1. amorphous HfO$_2$ film surface with an areal OH density of 6.7/nm², HfCl4 adsorbed on a full inhibitor layer of butanoic acid (bound by nPrCOOH + OH* → C4H7O2* + H2O; 5.0 per nm²), 1.19 nm² supercell, gas pressure 10 Pa: transition-state theory on optB88-vdW//r2SCAN+rVV10 (remark: not checked against measurements; one patch of a glass that a learned potential made; with estimated vibrations) log10 of the equilibrium fractional coverage by the intact molecule, ignoring reactions (250 °C) -7.4
2. bare TiN(100), reaction Ru(EtCp)2 → C14H17Ru* + H* (by C-H scission, on the surface's metal atoms; Ru(EtCp)2 = bis(ethylcyclopentadienyl)ruthenium) at a full inhibitor layer of 1-octanethiol (bound by OctSH → C8H17S* + ½ H2; 5.6 per nm²), less one molecule per cell,, 1.78 nm² cell, gas at 10 Pa: transition-state theory on r2SCAN+rVV10 (remark: not checked against measurements; from a constrained structure, not a true saddle; the reference layer relaxed to a lower form; with estimated vibrations) Arrhenius activation energy of the reaction from the adsorbed state (250 °C) 2.84 eV, log10 of the prefactor of the reaction from the adsorbed state in s⁻¹ (250 °C) 13.5, log10 of the rate constant of the reaction from the adsorbed state in s⁻¹ (250 °C) -13.8, log10 of the reaction probability per collision (250 °C) -27.7